Relaxed structures from a DFT study of Ru(Me-amd)2(CO)2 adsorbed on Ru(10-15) precovered with 5.9 Si per nm²

They can include metastable forms and reference structures, such as a clean host or a free molecule. Learned potentials proposed many of the starting structures, and made any amorphous part.

A slab (C10H18N4O2Ru101Si10), relaxed in rev-vdW-DF2 with the first 50 atoms held:
145
Lattice="14.2115 0 0 -6.4626 11.9131 0 0 0 27.5" pbc="T T F"
Ru 7.378 0.919 6
Ru 6.086 3.301 6
Ru 4.793 5.684 6
Ru 3.501 8.067 6
Ru 2.208 10.449 6
Ru 0.273 0.148 6.134
Ru -1.02 2.53 6.134
Ru -2.312 4.913 6.134
Ru -3.605 7.296 6.134
Ru -4.897 9.678 6.134
Ru 4.793 1.058 6.803
Ru 3.501 3.441 6.803
Ru 2.208 5.824 6.803
Ru 0.916 8.206 6.803
Ru -0.377 10.589 6.803
Ru 11.899 0.287 6.937
Ru 10.607 2.67 6.937
Ru 9.314 5.053 6.937
Ru 8.022 7.435 6.937
Ru 6.729 9.818 6.937
Ru 2.208 1.198 7.607
Ru 0.916 3.581 7.607
Ru -0.377 5.963 7.607
Ru -1.669 8.346 7.607
Ru -2.962 10.729 7.607
Ru 9.314 0.427 7.741
Ru 8.022 2.81 7.741
Ru 6.729 5.192 7.741
Ru 5.437 7.575 7.741
Ru 4.144 9.957 7.741
Ru -0.377 1.338 8.41
Ru -1.669 3.72 8.41
Ru -2.962 6.103 8.41
Ru -4.254 8.485 8.41
Ru -5.547 10.868 8.41
Ru 6.729 0.567 8.544
Ru 5.437 2.949 8.544
Ru 4.144 5.332 8.544
Ru 2.852 7.714 8.544
Ru 1.559 10.097 8.544
Ru 11.25 1.477 9.214
Ru 9.957 3.86 9.214
Ru 8.665 6.242 9.214
Ru 7.372 8.625 9.214
Ru 6.08 11.008 9.214
Ru 4.144 0.706 9.348
Ru 2.852 3.089 9.348
Ru 1.559 5.471 9.348
Ru 0.267 7.854 9.348
Ru -1.026 10.237 9.348
Ru 8.626 1.593 10.015
Ru 7.339 3.98 10.01
Ru 6.05 6.366 10.003
Ru 4.753 8.745 10.012
Ru 3.463 11.127 10.013
Ru 1.562 0.845 10.177
Ru 0.27 3.229 10.174
Ru -1.023 5.604 10.156
Ru -2.315 7.99 10.167
Ru -3.616 10.383 10.152
Ru 4.789 4.136 10.841
Ru 3.495 6.521 10.843
Ru 2.202 8.901 10.85
Ru 0.901 11.283 10.839
Ru 6.081 1.754 10.867
Ru 13.175 0.976 10.963
Ru 11.881 3.364 10.963
Ru 10.592 5.742 10.968
Ru 9.295 8.131 10.964
Ru 8.01 10.507 10.967
Ru 3.516 1.913 11.565
Ru 9.288 3.491 11.648
Ru 2.22 4.289 11.57
Ru 0.929 6.671 11.572
Ru 6.705 8.263 11.649
Ru -0.39 9.038 11.594
Ru -1.678 11.443 11.566
Ru 10.577 1.111 11.652
Ru 7.995 5.878 11.652
Ru 5.412 10.645 11.65
Ru 0.846 2.013 12.503
Ru -0.431 4.387 12.502
Ru -1.719 6.771 12.484
Ru -3.002 9.173 12.466
Ru -4.304 11.527 12.524
Ru 8.015 1.258 12.59
Ru 6.721 3.653 12.593
Ru 5.421 6.024 12.616
Ru 4.137 8.402 12.605
Ru 2.873 10.806 12.552
Ru 12.484 2.144 13.187
Ru 11.191 4.517 13.193
Ru 9.901 6.913 13.186
Ru 8.591 9.291 13.194
Ru 7.311 11.674 13.192
Ru 4.159 3.82 13.324
Ru 2.886 6.166 13.336
Ru 1.554 8.522 13.391
Ru 0.289 10.885 13.415
Ru 5.41 1.417 13.453
Si 10.018 2.341 13.74
Si 8.735 4.739 13.723
Si 7.419 7.109 13.738
Si 6.129 9.493 13.743
Si 4.855 11.879 13.746
Si 2.909 1.6 13.838
Si 1.66 3.993 13.882
Si 0.361 6.366 13.86
Si -2.189 11.083 13.905
Si -1.121 8.679 13.996
C 1.224 10.404 15.11
O 2.091 9.551 15.329
H -3.324 7.022 15.358
H 7.782 2.323 15.547
H -3.792 8.749 15.517
N 5.867 1.465 15.63
H 6.47 3.517 15.646
N -1.72 8.42 15.693
C -3.102 7.977 15.893
C 6.813 2.536 16.012
H 4.209 3.571 16.155
Ru -0.189 11.32 16.159
C 4.703 1.491 16.437
C -0.915 8.37 16.808
N 4.432 0.295 16.866
C 4.04 2.757 16.876
H 2.956 2.619 16.991
H -3.312 7.825 16.962
H 6.938 2.576 17.108
N -0.165 9.394 17.111
H 2.342 0.24 17.152
H -1.665 6.387 17.203
C 7.573 0.008 17.312
H 0.063 6.593 17.502
C -0.92 7.081 17.605
C -3.186 11.88 17.673
H 1.828 9.435 17.764
O 8.461 0.422 17.945
H 4.449 3.071 17.854
H -3.2 10.798 17.853
C 0.828 9.243 18.177
H 3.298 0.483 18.648
H 0.83 8.244 18.625
H -1.11 7.233 18.676
H 0.63 9.983 18.966
